Calculated properties

pyrite-type NiP₂ / DFT-HSE06 / calculated energy band gap 0.0 eV; vs lab value: NiP2 (C2/c): optical gap = 0.73 eV (300 K, direct)
CsI4 (P21/c) / r2SCAN+rVV10 / calculated energy band gap 1.9 eV
OsIrZn2 (P63/mmc) / DFT-r2SCAN / calculated energy band gap 0.0 eV
cesium platinum arsenide Cs₂PtAs₂ (Cmcm, orthorhombic) / HSEsol / calculated energy band gap 1.5 eV
Li-Ti-Pt-In compound LiTiPtIn (F-43m, cubic) / DFT-HSE06 / calculated energy band gap 1.4 eV
thallium telluride Tl₂Te₃ (C2/c, monoclinic) / HSEsol / calculated energy band gap 0.8 eV; vs lab value: band gap = 0.7 eV
HfGe₂O₆ (P4₂/mnm, tetragonal) / DFT-r2SCAN / calculated energy band gap 3.2 eV
potassium sodium zirconium oxide K₃NaZrO₄ (P-43m, cubic) / DFT-HSE06 / calculated energy band gap 3.6 eV